OH-terminated amorphous SiO₂ (4.1 OH nm⁻²), (2,4-dimethylpentadienyl)(ethylcyclopentadienyl)ruthenium adsorbed on a full inhibitor layer of butylphosphonic acid (bound by BuPO3H2 + OH* → PC4H10O3* + H2O; 3.4 per nm²), less one molecule per cell,, simulation cell cross-section 1.45 nm² by transition-state theory on r²SCAN+rVV10 (remark: not checked against measurements; one patch of a glass that a learned potential made; the slab has a lower form; with estimated vibrations) => Arrhenius desorption activation energy of the intact molecule at 250 °C 0.80 eV, log10(ν_des / s⁻¹) for desorption of the intact molecule at 250 °C 18.9, log10 of the molecular desorption rate constant in s⁻¹ at 150 °C 9.4, log10 of the molecular desorption rate constant in s⁻¹ at 250 °C 11.2, log10 of the molecular desorption rate constant in s⁻¹ at 350 °C 12.4
a-Si₃N₄ with 4.3 NH₂/nm² and 4.3 NH/nm², AsH3 adsorbed, simulation cell cross-section 1.16 nm² by transition-state theory on optB88-vdW//r²SCAN+rVV10 (remark: not checked against measurements; one patch of a glass that a learned potential made; the slab has a lower form) => Arrhenius desorption activation energy of the intact molecule at 250 °C 0.29 eV, log10 of the molecular desorption rate constant in s⁻¹ at 150 °C 11.4, log10 of the molecular desorption rate constant in s⁻¹ at 250 °C 12.1, log10 of the molecular desorption rate constant in s⁻¹ at 350 °C 12.5, log10 of the molecular desorption rate constant in s⁻¹ at 450 °C 12.8
OH-terminated amorphous Al₂O₃ (7.2 OH nm⁻²), MoF6 adsorbed on a full inhibitor layer of (dimethylamino)trimethylsilane (bound by SiMe3(NMe2) + H* → SiC3H9* + C2H7N; 2.7 per nm²), less one molecule per cell,, simulation cell cross-section 1.11 nm² by transition-state theory on rev-vdW-DF2//r²SCAN+rVV10 (remark: not checked against measurements; one patch of a glass that a learned potential made; the slab has a lower form; with estimated vibrations) => Arrhenius desorption activation energy of the intact molecule at 400 °C 0.68 eV, log10 of the molecular desorption rate constant in s⁻¹ at 250 °C 11.3, log10 of the molecular desorption rate constant in s⁻¹ at 400 °C 12.7
clean tungsten (110) surface, bis(ethylbenzene)molybdenum adsorbed on a full inhibitor layer of trimethoxy(propyl)silane (bound by Si(nPr)(OMe)3 → SiC5H13O2* + CH2O* + ½ H2; 2.0 per nm²), simulation cell cross-section 1.48 nm² by transition-state theory on rev-vdW-DF2//r²SCAN+rVV10 (remark: not checked against measurements; the reference layer relaxed to a lower form; with estimated vibrations) => Arrhenius desorption activation energy of the intact molecule at 250 °C 0.65 eV, log10 of the molecular desorption rate constant in s⁻¹ at 150 °C 10.7, log10 of the molecular desorption rate constant in s⁻¹ at 250 °C 12.2